DFT results

Q: What does GGA-PBEsol give for Ca$_2$HgTeO$_6$ (space group P-1)?
A: The energy of formation is -1.85 eV per atom.